{"compound": "NaCs4Cl3", "space_group": "No. 221", "method": "r²SCAN+rVV10", "density [g/cm³]": 2.91, "cohesive energy [eV/atom]": 2.59}
{"compound": "BiRhCa", "space_group": "No. 139", "system": "NM calculation", "method": "r2SCAN", "volume [Å³ per atom]": 24.1}
{"compound": "GdLiO2", "space_group": "No. 14", "method": "HSE06", "magnetic moment [μB per atom]": 0.00}
{"compound": "Al2Pd2U", "space_group": "No. 129", "method": "r2SCAN", "volume [Å³ per atom]": 18.8}
{"compound": "TlRbTeBr6", "space_group": "No. 216", "method": "r²SCAN+rVV10", "volume [Å³ per atom]": 33.2}
{"compound": "ThRaF6", "space_group": "No. 166", "method": "r²SCAN+rVV10", "density [g/cm³]": 6.67, "cohesive energy [eV/atom]": 5.91}
{"compound": "Pd3Ag2O8", "space_group": "No. 12", "method": "r2SCAN", "density [g/cm³]": 6.81, "cohesive energy [eV/atom]": 3.48, "states at Fermi level [per eV per atom]": 0.376}
{"compound": "ThCr2Si2-type Ir2HoSi2", "method": "PBE", "volume [Å³ per atom]": 16.5}
{"compound": "Cs2P4Se11", "space_group": "No. 5", "method": "HSE06", "calculated least direct gap [eV]": 2.50}
{"compound": "SrPdBi", "space_group": "F-43m", "method": "r²SCAN+rVV10", "formation energy [eV per atom]": -0.69}
{"compound": "EuWC2", "space_group": "Pnma", "method": "r2SCAN", "shear modulus [GPa]": 86, "Young's modulus [GPa]": 215}
{"compound": "chalcopyrite BeSiN2", "space_group": "No. 122", "method": "r²SCAN+rVV10", "magnetic moment [μB per atom]": 0.00}
{"compound": "Ti3Zr3B2S4", "space_group": "No. 156", "method": "r2SCAN", "Young's modulus [GPa]": 269}
{"compound": "spinel Co2ZnO4", "method": "r²SCAN+U", "shear modulus [GPa]": 94, "Young's modulus [GPa]": 248}
{"compound": "BeLi2TeBr2", "space_group": "No. 160", "method": "r2SCAN", "density [g/cm³]": 3.96, "energy above competing phases [meV/atom]": 36, "cohesive energy [eV/atom]": 3.26}
{"compound": "WSeBr3", "space_group": "C2/m", "method": "r²SCAN+rVV10", "density [g/cm³]": 6.22, "cohesive energy [eV/atom]": 3.68}
{"compound": "Au4Y", "space_group": "No. 87", "method": "r2SCAN", "volume [Å³ per atom]": 19.1}
{"compound": "Co6W7", "space_group": "No. 166", "method": "PBE", "volume [Å³ per atom]": 13.3}
{"compound": "ZrLa2CaO6", "space_group": "No. 146", "method": "DD-r²SCANH with spin-orbit coupling", "excess of the least direct gap over the band gap by DD-r2SCANH [eV]": 0.18}
{"compound": "Al3CuPt", "space_group": "No. 156", "method": "r²SCAN+rVV10", "volume [Å³ per atom]": 15.3}
{"compound": "Ba2SrWO6", "space_group": "Fm-3m", "method": "r2SCAN", "density [g/cm³]": 6.68, "energy above competing phases [meV/atom]": 23, "cohesive energy [eV/atom]": 6.06}
{"compound": "Fe7Na2F18", "space_group": "No. 1", "method": "r²SCAN+U", "largest atomic moment [μB]": 4.05, "magnetisation [T]": 0.21, "lead of parallel spins over the best other order [meV per magnetic atom]": -7}
{"compound": "Fe6SiP2", "space_group": "No. 189", "method": "r2SCAN", "magnetic moment [μB per atom]": 1.37}
{"compound": "Rb2AgCuBr6", "space_group": "I4/mmm", "method": "HSE06", "calculated band gap [eV]": 0.00}
{"compound": "VCrKO6", "space_group": "No. 4", "method": "r²SCAN+rVV10", "formation energy [eV per atom]": -2.22}
{"compound": "alpha-AlCuCl4", "method": "r2SCAN", "shear modulus [GPa]": 8, "Young's modulus [GPa]": 20}
{"compound": "Li2MgBeH6", "space_group": "P21/m", "method": "r2SCAN", "calculated least direct gap [eV]": 4.35}
{"compound": "Mo2ClF5", "space_group": "No. 119", "method": "r²SCAN+U", "magnetic moment [μB per atom]": 0.00}
{"compound": "half-Heusler SnNiTh", "method": "PBE", "density [g/cm³]": 9.52, "cohesive energy [eV/atom]": 5.43}
{"compound": "PdBi2Li8O10", "space_group": "No. 12", "method": "r2SCAN", "density [g/cm³]": 5.68, "energy above competing phases [meV/atom]": -2, "cohesive energy [eV/atom]": 4.02}
{"compound": "Si4Sb", "space_group": "No. 166", "method": "r²SCAN+rVV10", "formation energy [eV per atom]": 0.06}
{"compound": "Eu2PBr2", "space_group": "No. 164", "method": "r²SCAN+rVV10", "density [g/cm³]": 5.42, "energy above competing phases [meV/atom]": 36, "cohesive energy [eV/atom]": 4.17, "states at Fermi level [per eV per atom]": 1.12}